When HfZrSe2H4 in Pm is calculated with DFT-HSE06, the HfSeH2–ZrSeH2 mixing energy (R3m endmembers as reference) is -0.574 meV per atom.
When HfZr3Se4H8 in R3m is calculated with AM05, the HfSeH2–ZrSeH2 mixing energy (R3m endmembers as reference) is -0.313 meV per atom.